Computed values

Formula, Symmetry, System, Method, Remark, Result
Zn2CdHgS3Se, "Amm2, #38", "+2.25% biaxial strain parallel to (100), zero out-of-plane strain", DFT-HSE06, -, ⟨dNN⟩ 2.467 Å; shortest Hg–neighbor distance in the first coordination shell 2.608 Å; d_max from Hg to its first coordination shell 2.609 Å
Cu2Hg2Ga2TeS5, "P1, #1", -, r²SCAN+D3(BJ)+SOC, -, E_form -0.51 eV per atom
Zr4NiRu, "I422, #97", -, MACE-MPA-0 (machine-learned potential), -, modulus of rigidity (Hill average) 31.11 GPa; polycrystalline Young's modulus (Hill) 86.08 GPa; elastic tensor component C11 171.8 GPa; elastic tensor component C12 122.7 GPa; elastic tensor component C13 90.32 GPa; elastic tensor component C33 163.7 GPa
YAuAg, "Cmcm, #63", -, DFT-HSE06, -, theoretical VBM–CBM gap 0.00 eV
Sr2NbO4, "I4/mmm, #139", [110] axis strained uniaxially by +2%, MACE-MPA-0 (machine-learned potential), -, lowest optical-branch frequency at the BZ center (negative for an imaginary mode) 38.62 cm⁻¹
Sc2SnN, "Immm, #71", -, PET-OMAD-S (machine-learned potential), doubtful: it relaxed to a cell whose proportions differ from the given one's by over 8%, lowest optical-branch frequency at the BZ center (negative for an imaginary mode) -48.28 cm⁻¹
In2AsSb, "R3m, #160", -, PET-MAD-S 1.6 (machine-learned potential), without LO-TO splitting, highest phonon wavenumber at q = 0 (without LO–TO splitting) 214 cm⁻¹
Al2B5N6P, "R3m, #160", -, HSE12s, doubtful, theoretical lowest direct band-gap energy E_dir 2.231 eV